Calculated properties

1. the reaction CH3C(C)CH2* + O* → CH3C(C)CH* + OH* on W(110): optB88-vdW//rev-vdW-DF2 (remark: not checked against measurements) reaction energy (each species adsorbed separately) 0.78 eV
2. Si–N bond cleavage by aqueous H2PO4⁻ in the silicon nitride cluster model Si(NHSiH3)3-NH2, 3 additional explicit water molecules, 1 M etchant, associative mechanism: LC-ωPBE-D3(BJ)/SMD//B3LYP-D4 (remark: this method missed its lab check; ωB97M-V's Si-N barriers are far below those from measured etch rates) Gibbs energy barrier at 25 °C (largest rise from the reactants or any minimum reached first) 34.7 kJ/mol, log10 of the Eyring rate per bond in s⁻¹ (25 °C, 1 mol/L of etchant) 6.7
3. gas-phase dissociative electron attachment e⁻ + CH2SiMe3 → SiMe3 + CH2⁻, parent molecule: trimethylsilylmethyl radical: B2GP-PLYP-D3(BJ)//ωB97X-D3(BJ) (remark: not checked against measurements) thermochemical threshold energy at 0 K 3.75 eV
4. a-InGaZnO (In:Ga:Zn = 1:4:1), 13 O atoms (those within 4 Å of the defect) at interstitial H (charge -1; as H on metal; nearest metals Zn at 1.6 Å, Ga at 1.8 Å, Ga at 2.7 Å, Ga at 3.4 Å and Ga at 3.4 Å): r2SCAN (remark: not checked against measurements; a learned potential made the glass; usually not the lowest form at this charge; without the cell's charged background, about 0.2 eV higher per unit of positive charge) mean initial-state O 1s binding-energy shift (relative to the same atoms without the defect) -0.20 eV
5. gaseous TeO2Cl⁻, singlet, anion of: chlorodioxotellurium: ωB97X-D3(BJ) harmonic wavenumber (mode 1 of 6 in ascending order) 162 cm-1, harmonic wavenumber (mode 2 of 6 in ascending order) 194 cm-1, harmonic wavenumber (mode 3 of 6 in ascending order) 283 cm-1, harmonic wavenumber (mode 4 of 6 in ascending order) 308 cm-1, harmonic wavenumber (mode 5 of 6 in ascending order) 874 cm-1, harmonic wavenumber (mode 6 of 6 in ascending order) 875 cm-1
6. Ga/GaS monolayer with one upper-face S monovacancy (one Ga atom, no substrate), at the lowest-energy site: r²SCAN+rVV10 height above the sheet's mid-plane 1.65 Å, Bader charge of Ga 0.07 e, Hirshfeld moment of Ga 0.26 μB, net spin moment 1 μB, shortest Ga-Ga distance 2.33 Å
7. gas-phase ion-pair formation e⁻ + Ti(NMe2)(OH) → Ti(OH)⁺ + NMe2⁻ + e⁻: PBE0-D3(BJ)//ωB97X-D3(BJ) (remark: not checked against measurements; an electronic state is unsure) thermochemical threshold energy at 0 K 9.53 eV
8. (2×1)-reconstructed Ge(100) surface with each dimer capped by one OH and one H and all OH on the same side of the row, band of the Ge-O stretch of O bonded to Ge and Si (mixed with the Si-O stretch of O bonded to Ge and Si; one mode per cell) at the reacting site after the step O-H* + SiMe3(NMe2) → O-SiMe3* + HNMe2, slab model with a cell area of 1.3 nm²: r²SCAN+rVV10 (remark: not checked against measurements; this method's intensities are noisy on Si and Ge, and weak ones by twofold or more; the product may have lower forms) infrared intensity (per cell, field normal to the surface) 2.0 km/mol
9. (CH3)3CNH2 adsorbed on Al-terminated Al3Ta(110): r²SCAN+rVV10//rev-vdW-DF2 (remark: the same calculation in rev-vdW-DF2 missed its lab check on binding energies) harmonic free energy of adsorption at 10 Pa (200 °C) 0.07 eV, harmonic free energy of adsorption at 10 Pa (300 °C) 0.34 eV, harmonic free energy of adsorption at 10 Pa (400 °C) 0.60 eV
10. MnP-type RhSi, r2SCAN-relaxed structure, b < a < c: PBEsol + Boltzmann transport with a constant mean free path (remark: not checked against measurements) transverse orbital magnetoresistance Δρ/ρ (averaged over three axes, with field times mean free path at 100 T nm) 2.6 %, transverse orbital magnetoresistance Δρ/ρ (averaged over three axes, with field times mean free path at 1000 T nm) 70 %, longitudinal orbital magnetoresistance Δρ/ρ (averaged over three axes, with field times mean free path at 100 T nm) 1.2 %, longitudinal orbital magnetoresistance Δρ/ρ (averaged over three axes, with field times mean free path at 1000 T nm) 28 %
11. a-HfO2 with OH coverage of 6.7 nm⁻², surface O atom (bonded to H and Hf, and to Hf of the adsorbate; level with the adsorbate-free surface's top heavy atom; one of 2 alike) beside reacted Hf(NMe2)4 (turned into C8H25HfN4 (with H from the slab, on Hf and O)), adsorbed at an areal density of 0.84/nm²: r²SCAN ΔSCF on r²SCAN+rVV10 geometries (remark: its lab check passed, but had no case like this; one small patch, and a learned potential made the glass; other products may be lower) core-level O 1s binding energy (from the vacuum level of the adsorbate-free surface, calibrated to one measured line) 536.29 eV, core-level O 1s binding-energy shift (relative to the substrate's own line) 1.94 eV, initial-state part of the O 1s shift (relative to the substrate's own line) 0.95 eV, final-state (screening) part of the O 1s shift (relative to the substrate's own line) 0.99 eV
12. pseudomorphic Pt on a WSe2 monolayer, 1 ML coverage: r²SCAN+rVV10 work function 5.19 eV, shortest distance from the first layer to substrate Se 2.36 Å, Bader charge per atom of the first layer -0.09 e, magnitude of the top layer's Hirshfeld spin moment per atom 0.63 μB, top layer's d-band centre relative to the Fermi level -1.77 eV
13. reaction HF* → F* + H* on Al-terminated θ-CuAl2(001) precovered with 10.9 F per nm², periodic surface cell of 1.46 square nanometres: harmonic transition-state theory on RPBE//rev-vdW-DF2 (remark: the layer has a lower arrangement that the search missed; the barrier may be too high, as the path starts above the reactants' lowest state; the surface itself rearranges; counts from the reactant's rearranged layer; the top may be too high, as its layer is in a higher form than the reactant's; the search may have missed a lower arrangement of the layer; may include a further rebuilding of the surface; any barrier to entering the layer is left out; the saddle is mainly another motion than the bond's breaking) log10 of the reaction probability per collision from the gas (300 °C, if the layer doesn't block it) -4.8
14. decomposition of adsorbed Mo(C6H6)(CO)3 to adsorbed Mo(C6H6)(CO)2 and adsorbed CO on Mo(110) with 11.4 preadsorbed O atoms per nm², periodic surface cell of 1.75 square nanometres: rev-vdW-DF2 (remark: the layer has a lower arrangement that the search missed; the layer rearranges into a higher form than its reference, and a lower one may exist) Mo-C distance in the transition state (breaking bond) 2.47 Å, magnitude of the transition state's imaginary frequency (rigid slab) 34 cm-1, net Bader charge on the adsorbate in the transition state -1.59 e, zero-point correction to the forward barrier -0.02 eV
15. zinc-blende InP (F-43m), Sb on In's site: HSE06 transition level above valence band (+2/+1) 0.85 eV, transition level below conduction band (+2/+1) 0.57 eV, transition level above valence band (+1/0) 1.19 eV, transition level below conduction band (+1/0) 0.22 eV
16. the gas-phase dissociative electron attachment e⁻ + TiCl3(OEt) → TiCl3 + OEt⁻: PBE0-D3(BJ)//ωB97X-D3(BJ) (remark: not checked against measurements) thermochemical threshold energy at 0 K 2.43 eV
17. the Si adatom on Si/Ta-terminated CuAl2-type Ta2Si(110), ideal cut, lowest-energy termination: r2SCAN (remark: this method missed its lab check on pure metals' adatoms; this ideal face wouldn't be stable in equilibrium) migration barrier (along [001]) 1.07 eV, migration barrier (across [001]) 1.07 eV
18. initially bare Ir(111), after adsorbing 5.2 Br per nm², reaction Br(g) → Br(surface), 0.76 nm² cell: RPBE//r²SCAN+rVV10 (remark: r2SCAN+rVV10 missed its lab check) mean reaction energy (from zero up to this coverage) -2.24 eV
19. isolated neutral Mn–Te atom pair, energy: CM frame, scattering: classical, potential: repulsive part, state: lowest found: scalar-relativistic CCSD(T) (remark: not checked against measurements; less sure, as one determinant describes the pair poorly) momentum-transfer cross section (at 100 eV) 4.60 Å², momentum-transfer cross section (at 300 eV) 2.85 Å², momentum-transfer cross section (at 1000 eV) 1.49 Å², momentum-transfer cross section (at 3000 eV) 0.784 Å²
20. dehydrated amorphous SiO2 with 1.4 free OH groups per nm² and strained, exposed Si atoms, aniline adsorbed, at a gas pressure of 10 Pa, in a 1.45 nm² simulation cell: transition-state theory on rev-vdW-DF2//r²SCAN+rVV10 (remark: not checked against measurements; one patch of a glass that a learned potential made; the slab has a lower form) log10 of the equilibrium fractional coverage by the intact molecule, ignoring reactions (250 °C) -0.2
21. [Hf(C2H4NO2)(OH)5]²⁻ dissolved in water, pentagonal bipyramidal, singlet, ligand bound by 1 amine N and 1 carboxyl O; ligand, in any protonation state: glycinate: ωB97M-V/SMD//B3LYP-D4 with no outer waters Wiberg bond order from Hf to the ligand's carboxyl O 0.33, Wiberg bond order from Hf to the ligand's amine N 0.30, lowest Wiberg bond order from Hf to hydroxide 0.61, highest Wiberg bond order from Hf to hydroxide 0.64
22. a-InGaZnO (In:Ga:Zn = 4:2:3), O atom (bonded to 1 In, 1 Ga and 2 Zn at 1.84 to 2.27 Å), quenched sample no. 5, free of defects: r2SCAN (remark: such values missed their lab check; a learned potential made the glass) quadrupole coupling C_Q of ¹⁷O -4.53 MHz, field-gradient asymmetry η 0.53
23. gaseous AlMe2(nBu), name: butyldimethylaluminium: ωB97M-V without VV10//ωB97X-D3(BJ) dipole moment 0.97 D
24. amorphous Ga-Zn-O with Ga:Zn = 1:1, 90 O atoms, quenched sample no. 2, free of defects: LAK on r²SCAN geometries (remark: such values missed their lab check; a learned potential made the glass) mean size of the quadrupole coupling C_Q of ¹⁷O (over all) 3.99 MHz, mean size of the quadrupole coupling C_Q of ¹⁷O (over the 59 bonded to 3 metals) 4.63 MHz, mean size of the quadrupole coupling C_Q of ¹⁷O (over the 31 bonded to 4 metals) 2.76 MHz